Simulation summary

ordered Hf₀.₇₅Zr₀.₂₅O₂ in P1, triclinic
functional: r²SCAN shifted to the HSE06 gap
refractive index at 589 nm (along c): 2.12
refractive index at 589 nm (nearly perpendicular to the ac plane): 2.13
refractive index at 589 nm (at 3° from a): 2.17

C₅H₁₂MnN₂O₉ in P-1, triclinic
functional: r²SCAN+U+rVV10 shifted to the HSE06 gap
refractive index at 589 nm (at 27° from b): 1.46
refractive index at 589 nm (at 25° from a): 1.72
refractive index at 589 nm (at 19° from c): 1.74